DFT results

| Crystal | System | Theory | Remark | Result |
|---|---|---|---|---|
| amorphous In-Ga-Zn-O (In:Ga:Zn = 2:2:1) | O atom (neighbours Ga at 1.95 Å (which has 6 O), In at 2.12 Å (5 O), Zn at 2.18 Å (5 O), In at 2.27 Å (5 O); 2.4 Å from the defect) at interstitial H (charge -1; as H on metal; nearest metals Zn at 1.8 Å, In at 1.8 Å, Ga at 2.5 Å, Ga at 3.1 Å and In at 3.2 Å) | HSE06 on r2SCAN geometries | such values missed their lab check; a learned potential made the glass; usually not the lowest form at this charge | ¹⁷O QCC (C_Q) -3.02 MHz; EFG asymmetry parameter η 0.58 |
| amorphous In-Ga-Zn oxide (In:Ga:Zn = 2:1:1) | O atom (bonded to 3 In and 1 Zn; 3.13 Å from the defect) at interstitial H (charge -1; as H on metal; nearest metals Zn at 1.7 Å, In at 2.0 Å, Ga at 2.7 Å, In at 3.2 Å and In at 3.3 Å) | LAK on r2SCAN geometries | such values missed their lab check; a learned potential made the glass; usually not the lowest form at this charge | ¹⁷O QCC (C_Q) 1.65 MHz |